First-principles data

hexagonal NiRbBr₃ in P6₃/mmc, hexagonal, (101̄0)-oriented surface, film 12.5 angstroms in thickness
functional: HSE06
remark: not the ground state
magnetic moment per atom: 0.40 μB/atom

orthorhombic GaIn₂P₂Sb in Imm2, orthorhombic, Ge_{Ga} center, site fraction 1/5
functional: HSE06
calculated maximum gap around the Fermi energy: 0.832 eV
calculated E_LUMO − E_HOMO: 0.000 eV

rhombohedral Hf₅Sc₃P₈ in R3̄m, rhombohedral, Cl_{P} center (next to 4 Hf and 2 Sc), 6.25% Cl-doped
functional: HISS
electronic density of states near the Fermi level (within about 0.4 eV): 0.268 states/eV per atom

Rh3Pd in P4/mmm, (110) surface, 3.8 Å film
functional: HISS
vacuum work function: 5.01 eV

Ru3GaAl2 in Cmmm, (010) surface, 6.3 Å film
functional: r²SCAN
average nearest-neighbor distance: 2.569 Å
vertical distance between the film's topmost and bottommost nuclei: 4.195 Å
smallest interatomic separation: 2.562 Å

orthorhombic Cd₂GeAs₄ in Pnma, orthorhombic, Mn_{Ge} center, site fraction 1/4
functional: PET-OMat-S (machine-learned potential)
substitution energy: 1.00 eV

cubic In₄RhLa₃ in Im3̄m, cubic
functional: BEEF-vdW
volume per atom: 28.7 Å^3/atom

cubic PuB₁₂ in Fm3̄m, cubic, (001)-oriented surface, film 3.7 angstroms in thickness
functional: PBEsol
average nearest-neighbor distance: 1.747 Å
vertical distance between the film's topmost and bottommost nuclei: 2.426 Å
smallest interatomic separation: 1.648 Å

monoclinic NbZr₃HfN₅ in Cm, monoclinic
functional: OFR2
electronic density of states near the Fermi level (within about 0.4 eV): 0.341 states/eV per atom

tetragonal SnNbTa in I4mm, tetragonal, V_{Nb}⁰ center, 27 atoms per supercell
functional: HSE06
electronic density of states near the Fermi level (within about 0.4 eV): 0.400 states/eV per atom

orthorhombic RhIr₂W in Amm2, orthorhombic, Rh_{W}⁰ center (site 2 of 2), 32 atoms per supercell
functional: r²SCAN
mean outward displacement of first-shell atoms from the defect site: 0.014 Å
largest displacement magnitude among host-lattice atoms: 0.030 Å

KRbSe2O8F2 in P1
functional: PBEsol
volume per atom: 16.9 Å^3/atom

orthorhombic NiPdRhZr in Pmmm, orthorhombic
functional: PBEsol
lattice parameter a: 3.818 Å
b: 3.820 Å
c: 3.957 Å

Cu13Zn3 in P-6m2, Cd substituting for Zn (site 2 of 2), 1 in 9
functional: r²SCAN+SOC
electronic density of states near the Fermi level (within about 0.4 eV): 0.273 states/eV per atom

monoclinic AlIn₂N₂P in Pm, monoclinic, Se_{P} center (next to 4 In), site fraction 1/4
functional: r²SCAN+SOC
remark: doubtful: it includes the strain energy of another functional's geometry
substitution energy: -0.04 eV

tetragonal Ga₂YSb in P4/mmm, tetragonal, Al_{Sb} center, site fraction 1/8
functional: PBEsol
electronic density of states near the Fermi level (within about 0.4 eV): 0.392 states/eV per atom

Nb3O2N in P4/mmm
functional: PBEsol
volume per atom: 12.3 Å^3/atom

monoclinic CuBr₂ in C2/m, monoclinic, nanosheet, 2 monolayers
functional: LDA
electronic density of states near the Fermi level (within about 0.2 eV): 0.674 states/eV per atom

monoclinic Hf₂YCa₃As₆ in C2/m, monoclinic, V_{Hf}⁰ center, 36-atom host supercell, chemical potentials taken from the elemental phases
functional: PET-MAD-S 1.6 (machine-learned potential)
formation enthalpy: 6.97 eV

tetragonal Co₈W in I4/mmm, tetragonal
functional: r²SCAN-L
electronic density of states near the Fermi level (within about 0.4 eV): 1.191 states/eV per atom
spin polarization near the Fermi level: -59.76 %
maximum site-projected spin moment: 1.441 Bohr magnetons

tetragonal ZnHg₂STe₂ in I4̄m2, tetragonal, (100)-oriented surface, film 8.7 angstroms in thickness
functional: HSEsol
calculated energy band gap: 1.28 eV

tetragonal PdCo₃ in I4/mmm, tetragonal
functional: LDA
magnetic moment per atom: 1.37 μB/atom

trigonal Ni₃CaSr in P3m1, trigonal
functional: PET-OMat-S (machine-learned potential)
volume per atom: 23.4 Å^3/atom

trigonal Zn₈LaCa₃ in P3, trigonal, V_{Ca}⁰ center (next to 1 Ca, 3 La and 12 Zn), 36-atom host supercell, chemical potentials taken from the elemental phases
functional: PET-OMat-S (machine-learned potential)
formation enthalpy: 0.83 eV

monoclinic V₂BaO₆ in C2/m, monoclinic, P_{O} center (site 2 of 3), site fraction 1/36
functional: WC
total spin magnetic moment of the cell: 1 Bohr magnetons
maximum site-projected spin moment: 0.787 Bohr magnetons

CrRh2 in P63/mmc, (0001) surface, 19.1 Å film
functional: LDA
electronic density of states near the Fermi level (within about 0.2 eV): 0.816 states/eV per atom

monoclinic Bi₂Sr₂O₂S₃ in C2/m, monoclinic, (010)-oriented surface, film 7.9 angstroms in thickness
functional: HISS
calculated smallest direct gap: 3.300 eV

orthorhombic Hg₂MgTe₃ in Imm2, orthorhombic, Zn_{Mg} center, site fraction 1/5
functional: r²SCAN
lattice parameter a: 4.619 Å
b: 13.81 Å
c: 6.489 Å
average distance from the dopant site to its 4 nearest neighbors: 2.667 Å
relative change in volume per atom: -1.145 %

Al₂RhNb, (110) slab, ca. 8 Å thick, in the ordered crystal's own setting, outermost Al sites occupied by Ru
functional: PBEsol
vacuum work function: 4.85 eV

tetragonal RuLaNAs in P4/nmm, tetragonal, (100)-oriented surface, film 8.1 angstroms in thickness
functional: HSEsol
vacuum work function: 3.21 eV

CaMgAu2 in R-3m, (11-20) surface, 4.7 Å film
functional: r²SCAN
calculated energy band gap: 0.00 eV

tetragonal In₃Sc₂La in P4/mmm, tetragonal, (101)-oriented surface, film 10.3 angstroms in thickness
functional: PBEsol
electronic density of states near the Fermi level (within about 0.2 eV): 0.918 states/eV per atom